Computed values

LaIrAl3 in I4mm, (100) surface, 10.7 Å film
functional: DFT (PBEsol)
density of states N(E) averaged over approximately EF ± 0.2 eV: 0.718 states/eV per atom